First-principles data

Task: estimate the r²SCAN result for the V<sub>O</sub>–Zr<sub>Ga</sub> center in beta-Ga<sub>2</sub>O<sub>3</sub>.
Answer: pair binding energy ((Zr<sub>Ga</sub>-V<sub>O</sub>)[1+] from Zr<sub>Ga</sub>[1+] + V<sub>O</sub>[0], energy cost of separating the pair) -0.49 eV

Q: What does HSE06 give for the Sr<sub>La</sub>–Mg<sub>Al</sub> center in rhombohedral LaAlO<sub>3</sub> in No. 167 (remark: a level of Mg_Al–Sr_La may be missing)?
A: The pair binding energy ((Mg<sub>Al</sub>-Sr<sub>La</sub>)[2-] from Mg<sub>Al</sub>[1-] + Sr<sub>La</sub>[1-], energy cost of separating the pair) is -0.13 eV.

Q: What does HSE06 give for the O<sub>i</sub>–Nb<sub>Hf</sub> center in monoclinic HfO<sub>2</sub> in No. 14 (remark: the host may rearrange around Nb_Hf–O_i(-3))?
A: The pair binding energy ((Nb<sub>Hf</sub>-O<sub>i</sub>)[3-] from Nb<sub>Hf</sub>[1-] + O<sub>i</sub>[2-], energy cost of separating the pair) is -0.07 eV.

Q: What does PBE0 give for the N<sub>O</sub>–F<sub>O</sub> center in α-quartz SiO<sub>2</sub> in No. 154?
A: The pair binding energy ((F<sub>O</sub>-N<sub>O</sub>)[2-] from F<sub>O</sub>[1-] + N<sub>O</sub>[1-], energy cost of separating the pair) is -0.65 eV.

Q: What does HSE06 give for the F<sub>O</sub>–F<sub>O</sub> center in ZrSiO<sub>4</sub> in No. 141 (remark: the host may rearrange around F_O(-1))?
A: The pair binding energy ((F<sub>O</sub>-F<sub>O</sub>)[2-] from F<sub>O</sub>[1-] + F<sub>O</sub>[1-], energy cost of separating the pair) is -0.47 eV.

Task: estimate the PBE0 result for the V<sub>O</sub>–Si<sub>Al</sub> center in theta-Al<sub>2</sub>O<sub>3</sub>.
Answer: pair binding energy ((Si<sub>Al</sub>-V<sub>O</sub>)[1+] from Si<sub>Al</sub>[1+] + V<sub>O</sub>[0], energy cost of separating the pair) 0.40 eV, pair binding energy ((Si<sub>Al</sub>-V<sub>O</sub>)[0] from Si<sub>Al</sub>[0] + V<sub>O</sub>[0], energy cost of separating the pair) 1.16 eV and pair binding energy ((Si<sub>Al</sub>-V<sub>O</sub>)[1-] from Si<sub>Al</sub>[1-] + V<sub>O</sub>[0], energy cost of separating the pair) 1.28 eV

Q: What does HSE06 give for the Sr<sub>Zr</sub>–Si<sub>Zr</sub> center in monoclinic ZrO<sub>2</sub> in No. 14 (remark: some electrons of Si_Zr(-2) may be the host's own; a level of Si_Zr–Sr_Zr may be missing)?
A: The pair binding energy (Fermi energy at the conduction band edge, energy cost of separating the pair) is -0.06 eV.